DFT results

* KBiTi2O6 (Pmc21): at 0 K, PBEsol largest linear electro-optic coefficient at constant strain 23.16 pm/V, max. n³r^S 324.5 pm/V, maximum ratio of clamped n³r to the dielectric constant in the field direction 11.98 pm/V
* SbSeCl (Pnma): optB86b-vdW ρ$_{calc}$ 4.81 g/cm³